HSE12s gives Mg4MnPd5 (110) (space group P4/mmm) (slab thickness = 4.3 Å) (remark: not the ground state) a spin polarization around the Fermi energy of -6.07 % and a largest local magnetic moment (spin contribution) of 4.633 Bohr magnetons.